monoclinic HfO₂, V_O–Y_Hf complex, charge +1, on the O site with 3 Hf at 2.04 to 2.14 Å, atom: O with 2 Hf at 1.99 to 2.09 Å and 1 Y at 2.24 Å, 2.2 Å from the defect by r2SCAN => net Bader charge on O in the ground state -1.32 e, shift in the QTAIM atomic charge of O from its value in the defect-free crystal -0.03 e